First-principles data

SiOCH model surface of methylated a-SiO2 (2.8 Si-CH3/nm², 1.4 OH/nm²), reaction O-H* + Si3H8 → O-SiH(SiH3)2* + H2, 1.45 nm² surface unit cell, gas-phase pressure of 10 Pa | transition-state theory on ωB97M-V//r²SCAN+rVV10 (remark: not checked against measurements; one patch of a glass that a learned potential made; the slab may have a lower form) | log10 of the rate constant of desorption of the gaseous product in s⁻¹ (250 °C) 12.7